Calculated properties

At the r²SCAN-D4//ωB97X-D3(BJ) level, the gas-phase dissociative ionization e⁻ + Zn(OH)(hfac) → Zn(OH) + hfac⁺ (rearranged) + 2 e⁻ (hfac: hexafluoroacetylacetonato) (remark: not checked against measurements) shows a 0 K thermochemical limit for the reaction of 14.27 eV.

At the scalar-relativistic MP2 level, a two-atom system of uncharged Sc and Br in free space (lowest electronic state found, relative to the separate atoms) (remark: not checked against measurements) shows a pair interaction energy at an interatomic distance of 0.6 Å of 730.7 eV, a pair interaction energy at an interatomic distance of 0.7 Å of 451.1 eV, a pair interaction energy at an interatomic distance of 0.8 Å of 291.3 eV, a pair interaction energy at an interatomic distance of 0.9 Å of 189.9 eV, a pair interaction energy at an interatomic distance of 1 Å of 124.2 eV and a pair interaction energy at an interatomic distance of 1.2 Å of 55.18 eV.

According to r²SCAN on HSE06 geometries, the F<sub>i</sub>–V<sub>Ge</sub> center in zinc-blende SiGe (an ordered alloy, charge -1, spin 1, about Cs symmetry, nucleus: Si with 4 Ge at 2.40 Å, 6.09 Å from the atom with the most spin, mean of 2 alike) has an integrated spin magnetization in the atom's Voronoi volume of 0.015 electrons.

According to LAK on r²SCAN geometries, H-doped ZnO (P63mc, 6.25% of O sites substituted, 2.6×10²¹ cm⁻³) (periodic array of neutral dopants, at the undoped r2SCAN lattice, site symmetry 3m, no spin-orbit coupling) (remark: not checked against measurements; another form is close in energy, and other methods may prefer it; the mass is rough, as the band is strongly mixed) has a Fermi-surface band velocity as a fraction of the undoped band's, corrected for folding by the dopant superlattice of 0.51.

According to PBEsol + a wind-force scattering model, the migration of a substitutional Ga impurity atom into a neighboring V_Ta in Ta (Im-3m) (2.86 Å jump with fractional vector 0.5, 0.5, 0.5) (remark: the same calculation in r2SCAN missed its lab check; its sign is often wrong in transition metals) has an electron-wind coefficient K = Z*<sub>wind</sub> ρ for current along the jump (negative for a push along the electron flow) of 84 μΩ·cm.

According to ωB97M-V//PBE0-D3(BJ), the gas-phase reaction Ta(NtBu)(NMe2)3 → Ta(NtBu)H(NMe2)2 + MeN=CH2 (remark: not checked against measurements) has a ΔH<sub>rxn</sub> at 298 K of 182.6 kJ mol⁻¹, a reaction Gibbs free energy at 298 K and 1 bar of 126 kJ mol⁻¹, a reaction Gibbs free energy at 500 K and 1 bar of 85 kJ mol⁻¹ and a reaction Gibbs free energy at 700 K and 1 bar of 45 kJ mol⁻¹.

According to DFT-HSE06, the H<sub>i</sub>–V<sub>Al</sub> center in α-Al<sub>2</sub>O<sub>3</sub> (R-3c) (charge -1, spin 1/2, about C1 symmetry, nucleus: O with 4 Al at 1.86 to 2.08 Å, 2.29 Å from the atom with the most spin) has a principal component of A(¹⁷O) with the smallest absolute value of -9.12 MHz, an intermediate-magnitude principal value of the ¹⁷O hyperfine tensor of -9.32 MHz, a ¹⁷O HFC principal value A<sub>ii</sub> (greatest in magnitude) of -84.7 MHz and an A<sub>iso</sub>^core(¹⁷O) of 20.6 MHz.

At the PBE0-D3(BJ)/SMD//B3LYP-D4 with no outer waters level, the aqueous conversion of [AlF3(H2O)3] (octahedral, singlet) to [AlF3(H2O)] (tetrahedral, singlet) (balanced by liquid water) (remark: not checked against measurements) shows a standard-state Gibbs free energy change (25 °C) of 6.0 kJ mol⁻¹.

According to r²SCAN on HSE06 geometries, the Fe<sub>i</sub>–Ge<sub>Si</sub> center in c-Si (charge +1, spin 3/2, about Cs symmetry, nucleus: Fe with 9 Si at 2.41 to 2.79 Å and 1 Ge at 2.83 Å, part of the defect and with the most spin) (remark: transition-metal guests' couplings missed their lab check; the orbital term is left out, and may be large) has an isotropic component of the ⁵⁷Fe A tensor of -9.97 MHz and an axial component T of the ⁵⁷Fe hyperfine tensor (A∥ = a<sub>iso</sub> + 2T) of 1.74 MHz.

At the HSE06 on r²SCAN geometries level, a Ga atom (bonded to 4 O at 1.80 to 1.89 Å) in a-InGaZnO (In:Ga:Zn = 2:1:1) (defect-free, quenched sample 3) (remark: such values missed their lab check; a learned potential made the glass) shows a C_Q (e²qQ/h) of ⁷¹Ga of 19.2 MHz.

At the DD-RSH-CAM level, Zn<sub>Y</sub> in rhombohedral YOF (remark: this charge state isn't settled) shows a d<sub>NN</sub>(Zn–O) at q = +3 of 1.94 Å, a distance of the Zn atom from the lattice site, charge +3 of 0.69 Å, a d<sub>NN</sub>(Zn–O) at q = +2 of 2.01 Å, a distance of the Zn atom from the lattice site, charge +2 of 0.67 Å, a d<sub>NN</sub>(Zn–O) at q = +1 of 2.00 Å and a distance of the Zn atom from the lattice site, charge +1 of 0.50 Å.

At the DFT-r2SCAN level, V_O + H near the interface of a-HfO<sub>2</sub> on a-InGa<sub>3</sub>Zn<sub>2</sub>O<sub>8</sub> (0.2 Å into the amorphous HfO2 from interface 1) (remark: one site in one model; includes a wider rearrangement of the stack; a lower structure may be missing; the passivant doesn't stay bonded at the defect; its depth differs with its charge; not checked against measurements) shows a passivation reaction energy at the midgap Fermi level of amorphous InGa<sub>3</sub>Zn<sub>2</sub>O<sub>8</sub>, chemical potential set by H<sub>2</sub> molecules (negative if exothermic) of -1.82 eV.

According to transition-state theory on r²SCAN+rVV10, one CO2 molecule in bond-switching model of amorphous SiO<sub>2</sub> at normal density (at one cell's bottleneck, in a ring of 7 Si and 7 O atoms, centred 2.04 Å from the nearest atom of the undisturbed glass, closest contact C to O 2.38 Å) (remark: not checked against measurements; the glass is a bond-switching model; uncertain by an order of magnitude or more; a real film may be far more permeable) has a log10(P in mol/m/s/Pa) for the given cell, dilute-gas regime, 200 °C of -26.0, a log10(P in mol/m/s/Pa) for the given cell, dilute-gas regime, 400 °C of -22.9 and a log10(P in mol/m/s/Pa) for the given cell, dilute-gas regime, 900 °C of -19.7.

According to DFT-HSE06, interstitial Ta in cubic BAs (F-43m) (remark: a lower state may be missing; spin-orbit coupling matters here, and is left out; less sure for a partly filled d or f shell; this method missed its lab check) has a trap level E<sub>t</sub> − E<sub>v</sub> (+/0) of 1.00 eV, a donor ionization energy (+/0) of 0.83 eV, an acceptor ionization energy (0/−) of 1.54 eV and a trap depth E<sub>c</sub> − E<sub>t</sub> (0/−) of 0.29 eV.

According to r²SCAN + SOC + Boltzmann transport with a constant mean free path, ScGe<sub>2</sub> (Cmcm) (r2SCAN structure, axes c < a < b) (remark: not checked against measurements) has an orbital magnetoresistance with the field perpendicular to the current (three-axis average, field × mean free path = 100 T nm) of 1.7 %, an orbital magnetoresistance with the field perpendicular to the current (three-axis average, field × mean free path = 1000 T nm) of 39 %, a longitudinal orbital MR (three-axis average, field × mean free path = 100 T nm) of 0.79 % and a longitudinal orbital MR (three-axis average, field × mean free path = 1000 T nm) of 17 %.

According to DFT-PBEsol, tetragonal (P42/nmc) ZrO2 with Y on 9.38% of the cation sites and V on 9.38% of the cation sites (stress-free, one quasi-random Zr26Y3V3O64 cell) (remark: not checked against measurements) has an orientationally averaged ε<sub>∞</sub> of 5.64.

According to r²SCAN on r²SCAN+rVV10 geometries, one H2O molecule in a-SiC:H (42 at.% H, Si<sub>40</sub>C<sub>44</sub>H<sub>60</sub>) (at one cell's lowest site, centred 2.37 Å from the nearest atom of the undisturbed glass, closest contact H to H 1.56 Å) (remark: not checked against measurements; the glass is a bond-switching model) has a solution energy (relative to the free gas, negative if bound) of -0.29 eV.

At the PBEsol on rescaled r²SCAN geometries level, an isolated 0.67 nm thick (112) slab of TaAs (I4<sub>1</sub>md) (6 atomic layers, unlike faces with the top one Ta-terminated) (remark: functionals differ widely on its moments) shows a largest local magnetic moment on any atom of 0.00 Bohr magnetons.

At the PBE0-D3(BJ)//ωB97X-D3(BJ) level, the gas-phase dissociative ionization e⁻ + n-C4H10 → nBu⁺ (rearranged) + H + 2 e⁻ (parent molecule: butane) shows a 0 K thermochemical limit for the reaction of 11.17 eV.

According to DFT-r2SCAN, a Zn atom (neighbours O at 1.92, 1.92, 1.95 and 2.11 Å; H at 1.70 Å; nearest metal Ga at 2.74 Å; 1.7 Å from the defect) at interstitial H (charge 0; as H on metal; nearest metals Zn at 1.7 Å, Ga at 2.4 Å, Zn at 2.5 Å, Ga at 2.8 Å and In at 3.0 Å) in a-InGaZnO<sub>4</sub> obtained at a quenching rate of 270 K ps⁻¹ (remark: a learned potential made the glass; the structure isn't a minimum in HSE06; this form is never the stable one in HSE06) has a local s spin magnetization inside the PAW sphere of -0.011 electrons, a p-projected spin density integrated over the atomic PAW sphere of 0.000 electrons and a d-orbital spin population in the atom's PAW sphere of 0.086 electrons.

At the CCSD(T)//ωB97X-D3(BJ) level, the gas-phase DI channel e⁻ + CHF₂OCH₃ → 2e⁻ + CH₃OCHF⁺ + F (parent molecule: difluoromethyl methyl ether) shows a 0 K thermochemical limit for the reaction of 12.13 eV.

According to rev-vdW-DF2, Rh substituting for one Cu atom at a depth of 3.5 Å in Al-terminated θ-CuAl<sub>2</sub>(001) (remark: this method missed its lab check on pure metals) has a ΔE<sub>sub</sub> (Rh from Rh(s), Cu to Cu(s)) of -1.72 eV.

At the r²SCAN-D4//PBE0-D3(BJ) level, the gas-phase reaction AlH3(NH3) → AlH3 + NH3 (remark: this method missed its lab check) shows a BDE at 298 K of 120.1 kJ mol⁻¹.

According to ωB97M-V//ωB97X-D3(BJ), the gas-phase dissociation SeH(NH2) → SeH + NH2 (remark: not checked against measurements) has a bond strength (BDE, 0 K) of 2.32 eV.

According to PBE0-D3(BJ)/SMD//B3LYP-D4, aqueous Ga-P scission with HF<sub>2</sub>⁻ as the etching species (Ga(OH)<sub>2</sub>(H<sub>2</sub>O)-PH<sub>2</sub> cluster for GaP) (3 further explicit waters, etchant at 1 mol/L, a path on which the metal first binds the new group) (remark: this method missed its lab check; the metal has fewer neighbors than in many solids, so may react far more easily than its film; the metal may hold too few waters; ωB97M-V's barriers on metals are below measured ones) has a largest free energy barrier at 25 °C measured from the reactants or any preceding on- or off-pathway minimum of 66.9 kJ mol⁻¹ and a log10 of the per-bond transition state theory rate in s⁻¹ at 25 °C in 1 M etchant of 1.1.

At the DFT-HSE06 level, near-interface regular Hf–O bond, a-HfO<sub>2</sub> on a-In<sub>2</sub>O<sub>3</sub> (2.0 Å into the amorphous HfO2 from interface 1, total charge 0, reaction: Hf-O + H2O → Hf-OH + H-O) (remark: one path at one site in one model; the bonds that change differ from those named; may include a change elsewhere in the stack; not checked against measurements) shows an initial-state energy, E<sub>IS</sub>, with the lone neutral site and H<sub>2</sub>O in the gas phase as the energy zero of 0.12 eV, an E<sub>TS</sub> − E(site⁰) − E(H<sub>2</sub>O, gas) of 1.52 eV and a ΔE<sub>FS</sub> vs. neutral site + H<sub>2</sub>O(g) of 0.14 eV.

At the transition-state theory on optB88-vdW//r²SCAN+rVV10 (no better than guessing on published processes) level, the initial uptake of dicarbonyl(methylcyclopentadienyl)(nitrosyl)molybdenum after the inhibitor acetic acid (100 Pa; a full layer wherever it stays) on TiN(100) (bare) versus OH-terminated a-Al<sub>2</sub>O<sub>3</sub> at 7.2 per nm² (precursor at 10 Pa) (remark: r2SCAN+rVV10 missed its lab check on sticking probabilities; first steps on ideal surfaces, not a film's selectivity; one patch of a glass that a learned potential made; the slab has a lower form; this approach missed its lab check on selectivity; uptake on Al2O3 is rough; uptake on TiN(100) is rough) shows a log10 of the uptake rate on TiN(100) over that on Al<sub>2</sub>O<sub>3</sub> at 150 °C of -11.2, a log10 of the uptake rate on TiN(100) over that on Al<sub>2</sub>O<sub>3</sub> at 250 °C of -9.3 and a log10 of the uptake rate on TiN(100) over that on Al<sub>2</sub>O<sub>3</sub> at 350 °C of -8.0.

According to scalar-relativistic r²SCAN, a two-atom system of uncharged Li and Ca in free space (lowest electronic state found, spin-unrestricted) has a total spin squared ⟨S²⟩ at an interatomic distance of 0.07 Å of 8.75, a total spin squared ⟨S²⟩ at an interatomic distance of 0.1 Å of 8.75, a total spin squared ⟨S²⟩ at an interatomic distance of 0.125 Å of 3.75, a total spin squared ⟨S²⟩ at an interatomic distance of 0.15 Å of 3.75, a total spin squared ⟨S²⟩ at an interatomic distance of 0.2 Å of 3.75 and a total spin squared ⟨S²⟩ at an interatomic distance of 0.25 Å of 3.75.

According to DD-r²SCAN, a vacancy of O in monoclinic HfO2 (P21/c) (on the O site with 4 Hf neighbours at a mean 2.20 Å, net spin 1 μB at charge -1 and 2 μB at charge -2) (remark: the spin is unsure; from an extrapolated curve; such values missed their lab check) has a reorganization energy in charge state -2, from the optimized geometry of charge state -1 of 0.68 eV and a HR factor, q = -2, starting at the q = -1 geometry of 18.

At the DFT-r2SCAN level, one impact of a neutral 4 eV Xe atom on bare Pt(111) (incident at 45° from the normal, on a line that passes 1.31 Å from Pt at the top and 1.61 Å from Pt at the top, slab at 0 K, at the moment of the greatest force on the projectile) (remark: not checked against measurements; one trajectory, not a mean) shows a potential energy relative to the slab at rest and the projectile at infinity of 1.50 eV.

At the DFT-r2SCAN level, an O atom (bonded to 2 In and 1 Ga; 3.56 Å from the defect) at an O vacancy holding one H (charge +1; as H on metal; the missing O was bonded to 2 In, 1 Ga and 1 Zn; nearest metals Ga at 1.8 Å, In at 2.1 Å, Zn at 2.5 Å, In at 2.5 Å and In at 3.6 Å) in amorphous In-Ga-Zn oxide (In:Ga:Zn = 2:3:1) (remark: such values missed their lab check; a learned potential made the glass) shows a ¹⁷O QCC (C_Q) of 5.84 MHz and an EFG asymmetry parameter η of 0.31.

At the rev-vdW-DF2//r²SCAN+rVV10 level, the reaction Hf(NMe2)4 → C8H23HfN4* + H* (by C-H scission; Hf(NMe2)4 = tetrakis(dimethylamido)hafnium) at a full inhibitor layer of pyridine (bound by pyridine → C5H4N* + ½ H2; 4.7 per nm²) on pristine Cu(111) (1.48 nm² cell) (remark: not checked against measurements; a product has no bond to the surface, and might desorb; the inhibitors move aside, over an unknown barrier) shows a reaction energy to the adsorbed products, relative to the separated reactants of 1.63 eV.